Simulation summary

- monoclinic ZrSe2 (zirconium(IV) selenide) in P21/m, #11: PET-OMAD-S (machine-learned potential) (remark: without LO-TO splitting) top zone-centre optical mode 238 1/cm